DFT results

Ba₂LaCu₅S₆ [C2/m, No. 12], absolute temperature 300 K by r²SCAN -> κ_lat (a axis) 0.90 W/m-K, lattice thermal conductivity along [010] 1.6 W/m-K, κL along c 0.95 W/m-K
LaMnO₄ [I4₁/amd, No. 141], absolute temperature 300 K by r2SCAN+U -> κ_lat (a axis) 7.1 W/m-K, lattice thermal conductivity along [010] 7.1 W/m-K, κL along c 9.9 W/m-K
SrPbCdO2Br2 [Cm], at 300 K by r²SCAN -> κ_lat (a axis) 1.5 W/m-K, lattice thermal conductivity along [010] 1.7 W/m-K, κL along c 1.0 W/m-K
Sn2P2S6 [P21/c], at 300 K by r²SCAN -> κ_lat (a axis) 0.63 W/m-K, lattice thermal conductivity along [010] 0.39 W/m-K, κL along c 0.51 W/m-K [observed: Sn2P2S6 (Pc): thermal conductivity = 0.5 W/(m K) (single crystal, 298 K, component along Cartesian axis 1)]
Na6PbO5 [I4mm], at 300 K by r²SCAN -> phononic part of the thermal conductivity 2.8 W/m-K, κL (isotopically pure) 2.8 W/m-K, lattice contribution to the thermal conductivity with 100 nm grains 2.3 W/m-K, phononic thermal diffusivity 1.1 mm²/s, volumetric heat capacity at constant volume 2.62 MJ/(m³ K), anharmonic phonon line width in % of frequency (heat-capacity-weighted average) 4.6
Sr₂TeI₂ [P3̄m1, No. 164], absolute temperature 300 K by r2SCAN+rVV10 -> phononic part of the thermal conductivity 1.9 W/m-K, κL (isotopically pure) 1.9 W/m-K, lattice contribution to the thermal conductivity with 100 nm grains 1.4 W/m-K, phononic thermal diffusivity 2.0 mm²/s, volumetric heat capacity at constant volume 0.97 MJ/(m³ K), anharmonic phonon line width in % of frequency (heat-capacity-weighted average) 1.4
FeCrTeO6 [P42nm], at 300 K by r2SCAN+U -> phononic part of the thermal conductivity 25 W/m-K, κL (isotopically pure) 25 W/m-K, lattice contribution to the thermal conductivity with 100 nm grains 12 W/m-K, phononic thermal diffusivity 8.9 mm²/s, volumetric heat capacity at constant volume 2.80 MJ/(m³ K), anharmonic phonon line width in % of frequency (heat-capacity-weighted average) 0.84
Fe2SeS3 [Pm], at 600 K by r²SCAN -> κ_lat (a axis) 11 W/m-K, lattice thermal conductivity along [010] 18 W/m-K, κL along c 11 W/m-K
NiGa(BO₃)₂ [P1̄, No. 2], absolute temperature 300 K by r2SCAN+U -> κ_lat (a axis) 16 W/m-K, lattice thermal conductivity along [010] 14 W/m-K, κL along c 13 W/m-K
PbFeP₂O₇ [P2₁/c, No. 14], absolute temperature 600 K by r2SCAN+U -> κ_lat (a axis) 0.81 W/m-K, lattice thermal conductivity along [010] 1.1 W/m-K, κL along c 0.77 W/m-K
NaSnP [P6₃mc, No. 186], absolute temperature 300 K by r2SCAN+rVV10 -> phononic part of the thermal conductivity 4.0 W/m-K, κL (isotopically pure) 4.1 W/m-K, lattice contribution to the thermal conductivity with 100 nm grains 2.8 W/m-K, phononic thermal diffusivity 2.6 mm²/s, volumetric heat capacity at constant volume 1.54 MJ/(m³ K), anharmonic phonon line width in % of frequency (heat-capacity-weighted average) 2.9
CaCoFeF₆ [P4₂nm, No. 102], absolute temperature 300 K by r2SCAN+U -> κ_lat (a axis) 3.0 W/m-K, lattice thermal conductivity along [010] 3.0 W/m-K, κL along c 4.0 W/m-K